| Formula | Space group | System | measured | Functional | Result |
|---|---|---|---|---|---|
| NbSn2Se2S4 | C2/m | +1.5% biaxial strain in the (001) plane | - | r²SCAN+D3(BJ) | longest distance from S to its first shell of neighbours 2.625 Å; strain normal to the (001) plane -0.707 % |
| Ca2MnS3 | No. 164 | at the lattice parameters of Ca2MgS3 | - | DD-PBE0 | largest spin moment on one atom 4.472 μB |
| PbHgSe2 | No. 123 | - | - | MS-B86bl | energy of formation -0.2 eV per atom |
| ordered Ge0.375Si0.625 | No. 25 | - | - | r2SCAN meta-GGA | calculated band gap 0.6 eV |
| C16H14IN3S2 | No. 1 | P = 3 GPa | - | r²SCAN+D3(BJ) | lattice constant a 3.720 Å; lattice constant b 7.486 Å; lattice constant c 12.54 Å; density 2.122 g/cm³; mean distance to the nearest neighbour 1.215 Å; shortest distance from H to its first shell of neighbours 1.073 Å |
| NaLiGaSbS4 | P2/m | - | - | revPBE0 | calculated smallest direct gap 2.333 eV |
| thortveitite-type In2Ge2O7 | C2/m | -3.6% biaxial strain in the (100) plane | unstrained In2Ge2O7 (C2/m): band gap = 4.43 eV | PBE0-1/3 | calculated smallest direct gap 5.579 eV |
| NbVI6 | No. 162 | under uniaxial strain of +1.5% in the [11-20] direction | - | r²SCAN+D3(BJ) | largest spin moment on one atom 2.467 μB; energy relative to the unstrained cell 0.422 meV/atom; uniaxial stress, positive in tension 0.303 GPa |